Q: What does PET-OMat-S (machine-learned potential) give for PdNi3Ge2 (P4mm, No. 99)?
A: The formation energy per atom is -0.34 eV/atom.

Q: What does PET-OMat-S (machine-learned potential) give for Ti2Al2N (R-3m, No. 166)?
A: The formation energy per atom is -0.91 eV/atom.

Task: estimate the DFT-PBEsol result for Sc4CuAuZnAl (R-3m, No. 166) (2 + 2 superlattice).
Answer: formation energy per atom -0.47 eV/atom

Task: estimate the PET-OMAD-S (machine-learned potential) result for ScZrN2 (P4/mmm, No. 123).
Answer: formation energy per atom -2.08 eV/atom

Q: What does PET-OMAD-S (machine-learned potential) give for LiCuGeSe3 (P1) (1 + 1 superlattice)?
A: The formation energy per atom is -0.49 eV/atom.

Task: estimate the DFT-PBEsol result for CaMnSbH (P4/nmm, No. 129) (remark: not the ground state).
Answer: formation energy per atom -0.43 eV/atom

Q: What does BEEF-vdW give for LaFe2Sn2 (I4/mmm, No. 139) (remark: doubtful: it includes the strain energy of another functional's geometry)?
A: The formation energy per atom is -0.16 eV/atom.

Q: What does MACE-MPA-0 (machine-learned potential) give for CuPtAl3 (P2/m) (1 + 1 superlattice)?
A: The formation energy per atom is -0.60 eV/atom.

Q: What does hybrid DFT (HSE06) give for CrMnAsP (Pm, No. 6) (1 + 1 superlattice) (remark: doubtful: it relaxed to a cell whose proportions differ from the given one's by over 8%)?
A: The formation energy per atom is -0.44 eV/atom.

Task: estimate the PET-OMat-S (machine-learned potential) result for Mn4Fe2Pb3Ge3 (Pmmm) (1 + 1 superlattice).
Answer: formation energy per atom 0.14 eV/atom

Q: What does DFT (LDA) give for TiVB2 (Pmc21, No. 26) (2 + 2 superlattice) (remark: doubtful: it includes the strain energy of another functional's geometry)?
A: The formation energy per atom is -0.91 eV/atom.

Task: estimate the hybrid DFT (HSE06) result for Ba2La2Cu2Se3S3 (Pm, No. 6) (1 + 1 superlattice).
Answer: formation energy per atom -1.87 eV/atom